Calculated properties

## WF6 adsorbed on bare Ti(0001), coverage 0.84 per nm², intact
r2SCAN+rVV10 results
remark: partly dissociated, with a bond stretched by over 18%; the slab's magnetism is unchecked; the slab's magnetism is probably much exaggerated; at best metastable, as a reacted form is lower in r2SCAN+rVV10
work function change on adsorption: 0.64 eV
magnitude of the adsorbate's Hirshfeld spin moment: 2.26 μB

## SiH₄ on clean Al(111), adsorbed without dissociation, 0.91/nm²
r2SCAN+rVV10 results
work function change on adsorption: -0.08 eV

## N adatom on Si/Ti-terminated Ti₅Si₃(0001)
rev-vdW-DF2 results
remark: the program warned about an electronic state
work function change on adsorption (one adsorbate per 1.44 nm²): 0.05 eV
highest harmonic wavenumber of the adsorbate: 471 cm-1

## Al(CH₃)₃ on Al/Co-terminated CoAl(110) at an initial Al adatom coverage of 14.3 × 10¹⁴ cm⁻², supercell area of 0.91 nm²
rev-vdW-DF2 results
remark: an adsorbed state may be short-lived; it may split as it lands
work function change on adsorption: -0.45 eV
highest harmonic wavenumber of the adsorbate: 3015 cm-1

## Al(CH3)Cp adsorbed on Al-terminated θ-CuAl2(001)
rev-vdW-DF2 results
remark: a bond is so stretched that an adsorbate may be little more than its pieces
work function change on adsorption (one adsorbate per 1.46 nm²): -0.08 eV
highest harmonic wavenumber of the adsorbate: 3093 cm-1

## clean Si-Co-Si trilayer-terminated CoSi₂(111) with adsorbed C₂H₂, adsorbed without dissociation, 0.91/nm²
r2SCAN+rVV10 results
work function change on adsorption: -0.36 eV

## C₂H₂ on clean Mo(110), adsorbed without dissociation, 0.89/nm²
r2SCAN+rVV10 results
work function change on adsorption: -0.28 eV

## CH3CC adsorbed on Al/Ni-terminated NiAl(110) precovered with 12.8 Al per nm², 0.94 nm² cell
rev-vdW-DF2 results
work function change on adsorption: -0.32 eV
highest harmonic wavenumber of the adsorbate: 2992 cm-1

## AlH(CH₃) on Al/Sc-terminated Al₃Sc(111) at an initial Al adatom coverage of 16.4 × 10¹⁴ cm⁻², supercell area of 1.16 nm²
rev-vdW-DF2 results
remark: the surface itself rearranges; an adsorbed state may be short-lived
work function change on adsorption: -0.05 eV
highest harmonic wavenumber of the adsorbate: 3012 cm-1

## Al(N(CH3)2)(CH3) adsorbed on Al-terminated Al3Ta(110)
rev-vdW-DF2 results
work function change on adsorption (one adsorbate per 1.4 nm²): -0.36 eV
highest harmonic wavenumber of the adsorbate: 2993 cm-1

## adsorbed CH₃NCH on Al-terminated Al₃Ti(110)
rev-vdW-DF2 results
work function change on adsorption (one adsorbate per 1.4 nm²): -0.31 eV
highest harmonic wavenumber of the adsorbate: 2997 cm-1

## Si₂H₆ on clean Pt(111), coverage 0.94 per nm², reacted: split into 2 × SiH (on Pt) and 4 × H (on Pt), 4 Si-H and 1 Si-Si bonds opened
r2SCAN+rVV10 results
work function change on adsorption: -0.90 eV